Calculated properties

wurtzite AlN, C<sub>i</sub> center, charge +3, spin 1/2, about C3v symmetry, nucleus: Al with 3 N at 1.83 to 1.85 Å, 3.86 Å from the atom with the most spin, mean of 3 alike / HSE06 (remark: this charge is never the stable one; a lower, rearranged state exists; the isotropic part lacks core polarization) / principal ²⁷Al hyperfine value (smallest in size) 2.86 MHz / principal ²⁷Al hyperfine value (middle in size) 2.97 MHz / principal ²⁷Al hyperfine value (largest in size) 5.87 MHz